Computed values

compound, system, functional, remark, enthalpy change from the free reactants at 298 K [kJ/mol]
the reactant complex of the gas-phase reaction Ti(N(CH3)2)4 + Si(OH)(NH2)3 → Ti(OSi(NH2)3)(N(CH3)2)3 + HN(CH3)2, singlet; second reactant: a molecular model of a silanol on nitride; surface modeled: silicon nitride, PW6B95-D3(BJ)//ωB97X-D3(BJ), not checked against measurements, -34.8
an intermediate of the gas-phase ligand exchange NiCl2 + Al(CH3)3 → Ni(CH3)Cl + Al(CH3)2Cl, "triplet, with both the old and the new bonds", r2SCAN-D4//ωB97X-D3(BJ) (ωB97X-V for some structures), not checked against measurements, -154.2
the reactant complex of the gas-phase addition MoO2I2 + HCHO → Mo(HCOO)(OH)I2, singlet, PW6B95-D3(BJ)//ωB97X-D3(BJ), not checked against measurements, -26.0
product complex (PC) for the ligand exchange TiCl4(g) + AlH3(g) → TiHCl3(g) + AlH2Cl(g), multiplicity = 1, r2SCAN-D4//ωB97X-D3(BJ), not checked against measurements, -81.5
the product complex of the gas-phase ligand exchange Ti(N(CH3)2)4 + AlH3 → TiH(N(CH3)2)3 + AlH2(N(CH3)2), singlet, ωB97M-V//ωB97X-D3(BJ), not checked against measurements, -152.6
precursor complex in the gas-phase ligand metathesis of SiBr4 with AlCl3 giving SiBr3Cl and AlBrCl2, multiplicity = 1, r2SCAN-D4//ωB97X-D3(BJ), not checked against measurements, -31.4
the reactant complex of the gas-phase ligand exchange SiH3N(CH3)2 + Al(C2H5)3 → SiH3CH2CH3 + Al(N(CH3)2)(C2H5)2, singlet, PBE0-D3(BJ)//ωB97X-D3(BJ), not checked against measurements, -90.8
"reaction intermediate of HfI4 + Al(CH3)3 → Hf(CH3)I3 + Al(CH3)2I (ligand exchange, gas phase)", "S = 0, new bonds formed and old bonds not yet broken", ωB97M-V//ωB97X-D3(BJ), not checked against measurements, -64.8
"reaction intermediate of HfF4 + AlCl3 → HfClF3 + AlCl2F (ligand exchange, gas phase)", "S = 0, new bonds formed and old bonds not yet broken", PBE0-D3(BJ)//ωB97X-D3(BJ), not checked against measurements, -126.4
reactant complex of the gas-phase oxidative addition Ru(C2H5)Cp(CO) + NH3 → RuH(C2H5)(NH2)Cp(CO), multiplicity = 1, PW6B95-D3(BJ)//ωB97X-D3(BJ), not checked against measurements, -44.9
product complex of the gas-phase protolysis Cu(iPr-amd) + HCl → CuCl + HiPr-amd, "singlet; HiPr-amd: N,N'-diisopropylacetamidine, iPr-amd: N,N'-diisopropylacetamidinate", r2SCAN-D4//ωB97X-D3(BJ), not checked against measurements, -294.4
product complex of the gas-phase reaction Si(OCH3)3(CH2CH2CH3) + SiF(OH)(OSiH3)2 → Si(OCH3)2(CH2CH2CH3)(OSiF(OSiH3)2) + CH3OH, singlet; second reactant: a molecular model of a silanol beside a fluoride; surface modeled: silica, ωB97M-V//ωB97X-D3(BJ), not checked against measurements, -75.3